Within rev-vdW-DF2, a V_Se (q = 0) center (site 3 of 4) in orthorhombic TaW3Se8 (Pmm2, #25) (24-atom cell, from the pure elements) is found to have a defect formation energy of 2.81 eV.
Within optB88-vdW, an orthorhombic TaPd3(001) slab (Pmmn, #59) (9.7 Å film) is found to have a WF of 4.86 eV.
LiH3SO (C2/m) was studied in SG4, where its average electron effective mass equals 0.52 m_0.
a rhombohedral RbTlI2(10-10) slab (R-3m, #166) (8.7 Å film) was studied in hybrid DFT (HSE06), where its surface energy per unit area equals 0.17 J m⁻².
orthorhombic Ni2PtAg5 (Cmmm, #65) was studied in EAM (force field), where its modulus of rigidity (Hill average) equals 43.84 GPa, its polycrystalline Young's modulus (Hill) equals 118.4 GPa, its maximum zone-centre phonon frequency ω_max of the modelled cell equals 204.1 1/cm, its mixing energy relative to Pt3Ag5 and Ni3Ag5 in the Cmmm structure equals -2.508 meV/atom, its Poisson's ratio (Voigt–Reuss–Hill average) equals 0.351 and its longitudinal acoustic velocity (polycrystalline average) equals 4.065 km s⁻¹.
Within PET-OMat-S (machine-learned potential), orthorhombic W2Ru2Cu3Ni (Fmmm, #69) is found to have a modulus of rigidity (Hill average) of 72.53 GPa, a polycrystalline Young's modulus (Hill) of 196.6 GPa, a Poisson's ratio (Voigt–Reuss–Hill average) of 0.356, a longitudinal acoustic velocity (polycrystalline average) of 5.035 km s⁻¹, a polycrystalline transverse sound velocity of 2.383 km s⁻¹ and a θD^el of 336.8 K.
A V_Ag (q = 0) center in monoclinic Y3Ag2Si4 (C2/m, #12) (27-atom cell, from the pure elements) was studied in DFT (PBEsol), where its defect formation energy equals 0.99 eV.
A neutral Ga interstitial in In2GaAlP4 (Amm2) (32-atom cell, from the pure elements) was studied in DFT (LDA) (remark: doubtful: it includes the strain energy of another functional's geometry), where its defect formation energy equals 2.75 eV.
Within DFT (PBEsol), RhPdBi4 (P4/mmm) is found to have a D(E) averaged from about 0.2 eV below to about 0.2 eV above EF of 0.427 states/eV per atom, a modulus of rigidity (Hill average) of 27.07 GPa, a polycrystalline Young's modulus (Hill) of 74.00 GPa, an elastic tensor component C11 of 126.4 GPa, an elastic tensor component C12 of 85.51 GPa and an elastic tensor component C13 of 66.49 GPa.
an orthorhombic ScZnIn2(001) slab (Cmcm, #63) (9.9 Å film) was studied in r²SCAN+rVV10, where its surface energy per unit area equals 1.05 J m⁻².
Within optPBE-vdW, tetragonal CoNi2Zn (P4/mmm, #123) is found to have a D(E) averaged from about 0.2 eV below to about 0.2 eV above EF of 0.886 states/eV per atom, an average band velocity magnitude at EF of 2.985 10⁵ m/s, a degree of spin polarisation around EF of -57.92 % and a highest spin magnetic moment among all atomic sites of 1.675 μB.
Within PET-MAD-S 1.6 (machine-learned potential), the (010) surface of ZrSSe (Pnma) (7.7 Å film) is found to have a surface energy per unit area of 0.81 J m⁻².
Within DFT (PBEsol), the (110) surface of cubic cesium hexachloroselenate(IV) (Fm-3m, #225) (7.3 Å film) is found to have a surface energy per unit area of 0.10 J m⁻².
Within hybrid DFT (HSE06), Sr2Zn3 (Cmce) (remark: doubtful: it includes the strain energy of another functional's geometry) is found to have an E_f of -0.16 eV atom⁻¹.
Within TASK, hexagonal HfPo (P6_3/mmc, #194) is found to have a D(E) averaged from about 0.2 eV below to about 0.2 eV above EF of 0.297 states/eV per atom.
The (100) surface of SrPdZnSn2 (P4/nmm) (9.1 Å film) was studied in DFT (r2SCAN), where its WF equals 3.94 eV.
A V_W (q = 0) center (site 1 of 7) in orthorhombic Ta3W13 (Amm2, #38) (32-atom cell) was studied in DFT (r2SCAN), where its D(E) averaged from about 0.4 eV below to about 0.4 eV above EF equals 0.475 states/eV per atom.
Within r²SCAN+D3(BJ)-ATM, a monoclinic KAuS3(001) slab (C2/c, #15) (10.3 Å film) is found to have an IP of 5.12 eV.
Within PET-MAD-S 1.6 (machine-learned potential), monoclinic IrAsTe (P2_1/c, #14) is found to have an E_f of -0.49 eV atom⁻¹.
Within DFT (r2SCAN), a hexagonal Ca5ZnPb3(10-10) slab (P6_3/mcm, #193) (8.1 Å film) is found to have a WF of 4.01 eV.
a monoclinic BeTlBr3(001) slab (C2/m, #12) (5.4 Å film) was studied in DFT (r2SCAN), where its computed bandgap energy equals 4.25 eV.
Within DFT (r2SCAN), a V_Al (q = 0) center (site 5 of 6) in tetragonal Ru4IrNiAl6 (P4mm, #99) (48-atom cell, from the pure elements) is found to have a defect formation energy of 4.75 eV.
Within hybrid DFT (HSE06), tetragonal YPdZnGe2 (I-4m2, #119) is found to have a D(E) averaged from about 0.4 eV below to about 0.4 eV above EF of 0.178 states/eV per atom.
Within r²SCAN+SOC, the (10-11) surface of Ir2Rh (P-3m1) (11.0 Å film) is found to have a surface energy per unit area of 2.98 J m⁻².